Calculated properties

an O vacancy in a stack of monoclinic HfO2(001) between TiN(111) electrodes, 2.1 Å from the electrode's outer plane at interface 1, at a site bonded to 2 Hf + 1 Ti, 6.3×10¹³ per cm²; LAK (remark: one site in one model; not checked against measurements); formation energy at the metal gate Fermi level, chemical potential from O₂ molecules 5.78 eV; scavenging energy to move this site's O into the electrode (negative if favourable), on an inner site of the electrode's N, which is pushed towards the interface or into it 5.90 eV; O scavenging energy, site to pre-existing electrode N vacancy (negative if favorable) 1.08 eV; E(O moved to nearer interface) − E(O at this site) 0.62 eV